First-principles data

TiN(111), with a full layer of O in the places of the next N, after adsorbing 3.2 Cl per nm², simulation cell with a 0.93 nm² cross-section parallel to the surface by r2SCAN+rVV10 (remark: a rebuilt layer, which a real surface needn't reach; from a provisional projection) => mean Ti–O back-bond ICOHP on the unmodified surface (bonds that stay intact, surface Ti later lifted and bonded to 1 added Cl) -4.21 eV, mean ICOHP per surviving Ti–O back bond on the modified surface (lifted surface Ti bonded to 1 of the added Cl atoms) -5.74 eV
the aqueous oxidation of the Si-H bond of SiH3-H by HO2⁻, 3 further explicit waters, etchant at 1 mol/L, multistep oxidation by LC-ωPBE-D3(BJ)/SMD//B3LYP-D4 (remark: this method missed its lab check) => ΔG‡ at 25 °C (maximum rise in G from the reactants or any prior minimum) 102.9 kJ mol⁻¹, lg(k/s⁻¹) per bond from Eyring theory at 25 °C and c(etchant) = 1 mol/L -5.2
clean W(110) surface, reaction SiMe2(C2H4CF3)(NMe2) → SiC6H13NF3* + CH3* (SiMe2(C2H4CF3)(NMe2) = (dimethylamino)dimethyl(3,3,3-trifluoropropyl)silane), cell footprint 1.13 nm² by rev-vdW-DF2//r2SCAN+rVV10 (remark: not checked against measurements) => annealed-surface reaction energy, separated reactants to adsorbed products -2.69 eV
underdense amorphous InGaZnO4 of density 5.24 g/cm³, O atom (bonded to 1 In and 2 Ga; 3.25 Å from the defect) at interstitial H (charge +1; as a hydroxyl; nearest metals Ga at 2.3 Å, Zn at 2.6 Å, Zn at 2.8 Å, Ga at 3.3 Å and In at 3.5 Å) by DFT-r2SCAN (remark: not checked against measurements; a learned potential made the glass; without the cell's charged background, about 0.2 eV higher per unit of positive charge; with the core hole its sign may differ) => initial-state ΔBE(O 1s) vs. the O mean in the defect-free film 0.17 eV, initial-state chemical shift of the O 1s XPS binding energy from the same atom's defect-free value 0.10 eV